Simulation summary

At the r2SCAN+rVV10 level, the reaction C2H5S* → C2H5* + S* at a full inhibitor layer of diethyl sulfide (bound by Et2S → C2H5S* + C2H5*; 2.2 per nm²) on clean (100) surface of TiN (lateral cell area: 1.78 nm²) (remark: the reference surface relaxed to a lower form) shows a net Bader charge of the reacting Ti atom at the TS of 1.88 e, a net Bader charge of the reacting S atom at the TS of -0.80 e and a net Bader charge of the reacting C atom at the TS of -0.16 e.